{"formula": "Cu3Cl2Br", "sg": "Immm", "xc": "revPBE", "V/N [Å³ per atom]": 19.2}